Calculated properties

compound	symmetry	system	method	result
Al2Ga2O8Sn	C2/m	-	r²SCAN	static dielectric constant ε0 8.8
InNb8Sb	R-3m	-	r²SCAN	formation energy per atom -0.05 eV/atom
copper thiogallate	Pna2_1	(010) facet	r²SCAN	specific surface energy 0.51 J m-2
AsIn2Se	P4/mmm	-	anisotropic Eliashberg theory in r2SCAN	superconducting transition temperature from anisotropic Eliashberg theory in r2SCAN, including any correction for spin-orbit coupling 0.2 K
Ba2GaO5Y	P2_1/c	temperature: 300	HSE	lattice thermal cond. κ_latt ∥ c (T = 300 K, HSE06, Boltzmann eq.) 1.79 W/(m·K)
AcPtSb	P6_3/mmc	-	r²SCAN	B0 91 GPa
tetragonal magnesium difluoride	-	(110) facet	r²SCAN	ionization energy 9.29 eV
ordered HgAs1.5P0.5	P2_1	temperature: 600, bands: hse06, carriers: holes, doping: 19	perturbation theory (r2SCAN)	AMSET input high-frequency relative permittivity 13.9